Simulation summary

Task: estimate the r²SCAN + spin-orbit coupling result for holes in HfN2Zn (space group I41/amd).
Answer: maximum power factor divided by relaxation time at 300 K 16 ×10¹⁰ W/(m K² s), maximum power factor divided by relaxation time at 600 K 43 ×10¹⁰ W/(m K² s) and maximum power factor divided by relaxation time at 900 K 68 ×10¹⁰ W/(m K² s)

Task: estimate the r2SCAN result for 211 MAX phase AlCTi2.
Answer: intraband plasma frequency Ω_p 4.0 eV, root mean square electron velocity on the Fermi surface 0.52 ×10⁶ m/s, logarithmic average phonon frequency ω_log 35 meV, coupling-weighted RMS phonon energy 43 meV, λ⟨ω²⟩ 290 meV² and energy below which phonons contribute 50% of the EPC constant λ 34 meV

Q: What does HSE06 + spin-orbit coupling give for Ag2BaS3SeSn (space group P1)?
A: The intrinsic S at 600 K is -183 uV/K and the intrinsic S at 900 K is -100 uV/K.

Q: What does HSE06 + spin-orbit coupling give for n-type carriers in thiogallate-type cadmium thioaluminate?
A: The peak thermoelectric power factor per relaxation time at 900 K for a thermopower magnitude of 100 μV/K or more is 11 ×10¹⁰ W/(m K² s).

Q: What does r2SCAN give for Ba2Mn3O2Sb2 (space group I4/mmm)?
A: The average volume per atom is 21.9 Å³ per atom.

Q: What does r2SCAN give for AlGaO4Zn (space group Imma)?
A: The thermal expansion coefficient along the a axis at 300 K is 6.3 ppm/°C, the α_b (300 K) is 5.7 ppm/°C and the coefficient of thermal expansion (CTE) in the c direction at 300 K is 6.7 ppm/°C.

Task: estimate the r2SCAN result for Al6Fe (space group Cmcm) (evaluated at temperature T = 300 K).
Answer: wavenumber below which vibrational modes carry 50% of the heat current 90 cm-1 and wavenumber below which vibrational modes carry 90% of the heat current 255 cm-1

Q: What does r²SCAN + spin-orbit coupling give for Ca3Sn2Sr (space group Pmc21) (remark: The undoped crystal's own electrons and holes change the coefficient by 10 μV/K or more up to 10¹⁸ per cm³ at 600 K and up to 10¹⁹ at 900 K, and the second set's often at heavier doping and lower temperature too. Those values, of which some even have their sign reversed, hang on the gap, and on giving electrons and holes the same relaxation time. r2SCAN usually makes a gap too narrow. HSE06 gives these bands a gap of 0.57 eV)?
A: The 300 K conductivity-to-relaxation-time ratio (undoped) is 0.00015 ×10¹⁸ per Ω m s, the 600 K conductivity-to-relaxation-time ratio (undoped) is 0.044 ×10¹⁸ per Ω m s and the 900 K conductivity-to-relaxation-time ratio (undoped) is 0.39 ×10¹⁸ per Ω m s.